According to HSE06 on r2SCAN+rVV10 geometries, a freestanding (110)-oriented cubic Fm-3m HfO2 thin film with a thickness of 7 cation layers (adsorbate-free, no symmetry breaking allowed) (remark: not checked against measurements; keeps its phase only while its symmetry is held) has a surface formation energy (mean of both faces) of 1.5 J/m², an energy measured from that of the bulk P21/c monoclinic structure of 728.9 meV per cation and an absolute difference in E_vac between the top and bottom surfaces of 0.00 eV.
According to HSE06 on r2SCAN+rVV10 geometries, an unsupported (100) nanosheet comprising 8 cationic layers of orthorhombic Pca21-ZrO2 (polar along c, each face carrying 2 H2O per 26 Å² surface cell) (remark: the same calculation in r2SCAN+rVV10 missed its lab check) has a surface formation energy (mean of both faces, relative to the crystal and free H2O at 0 K) of 0.0 J/m² and a [E(slab + n H2O) − E(bare slab) − n E(H2O)]/n of -1.119 eV.
According to HSE06 on r2SCAN+rVV10 geometries, a free-standing (001) film of 6 cation layers cut from monoclinic (P21/c) Hf0.5Zr0.5O2 (Hf and Zr in alternate planes, with 1 H2O taken up on each face per 27 Å² cell) (remark: the same calculation in r2SCAN+rVV10 missed its lab check) has a surface formation energy (mean of both faces, relative to the crystal and free H2O at 0 K) of 0.4 J/m² and a [E(slab + n H2O) − E(bare slab) − n E(H2O)]/n of -1.849 eV.